First-principles data

Formula, Space group, Functional, Long-wave refractive index by DMFT, measured
Rb3Mn2Cl7, I4/mmm, "r2SCAN+DMFT at 600 K with no U on the anions, paramagnetic, at long wavelengths", 1.72, -
V(PO4)(OH), P-1, "r2SCAN+DMFT at 600 K with no U on the anions, paramagnetic, at long wavelengths", 2.095, -
alpha-NaFeO2, R-3m, "PBEsol+DMFT at 600 K with no U on the anions, paramagnetic, at long wavelengths", 1.798, -
wilhelmkleinite (ZnFe2As2O10H2), -, "PBEsol+DMFT at 600 K with no U on the anions, paramagnetic, at long wavelengths", 1.87, "ZnFe2As2O10H2 (phase not stated): refractive index = 1.94 (at 589 nm, only one index listed)"